DFT-HSE06 predicts that the (111) surface of γ-Mg₂GeO₄ (half a plane of Mg termination above 4 O, from the bulk band edges) has a VBM depth below vacuum of 5.67 eV.
r2SCAN+rVV10 gives the (0001) surface of β-BiKSe₂ (half a plane of K termination above Se, from the bulk band edges) a VBM depth below vacuum of 2.22 eV.